- amorphous ternary oxide containing indium and zinc in a mole ratio of 1 to 3, O atom (bonded to 1 In and 3 Zn at 1.97 to 2.07 Å), sample 2, generated by quenching, no defect introduced: LAK on r2SCAN geometries (remark: such values missed their lab check; a learned potential made the glass) ¹⁷O quadrupole coupling constant (C_Q) -2.48 MHz
- SnO2 (P42/mnm) with Mo on 3.12% of the Sn sites (8.6×10²⁰ cm⁻³), periodic array of neutral dopants, at the undoped r2SCAN lattice, no spin-orbit coupling: r2SCAN meta-GGA (remark: not checked against measurements; dopant states pin the Fermi level, so the carrier count is an estimate) impurity scattering potential for electrons (rms matrix element times cell volume) at q = 0.66 Å⁻¹ and 1.28 eV from the conduction band edge 78 eV Å³